Simulation summary

Formula; Symmetry; System; Theory; Remark; Specific surface energy [J m⁻²]
tetragonal KCuMnS₂; I4̄m2; (100) slab, d_slab = 5.8 Å; WC; doubtful: it includes the strain energy of another functional's geometry; 0.79
monoclinic NiAl; C2/m; (100) slab, d_slab = 16.0 Å; vdW-DF-C09; doubtful: it includes the strain energy of another functional's geometry; 2.45